DFT results

Calculations on the (100) face of LiP in P2_1/c, No. 14 with r²SCAN yield an IP of 3.70 eV.